Simulation summary

the reaction (EtCp)* + O* → cyclo[C(CH2CH3)CCHCHCH]* + OH* on Ru(10-15) was studied in RPBE//rev-vdW-DF2 (remark: not checked against measurements), where its ΔE_rxn (species adsorbed separately) equals 0.62 eV.
Within rev-vdW-DF2, C–N bond scission in CN* to give C* and N* on Mo(110) at a precoverage of 10.7 O/nm² (cell cross-section 1.12 nm^2) (remark: not checked against measurements; the layer rearranges into a higher form than its reference, and a lower one may exist; the layer has a lower arrangement that the search missed) is found to have a ΔE_rxn (species adsorbed separately) of -1.02 eV.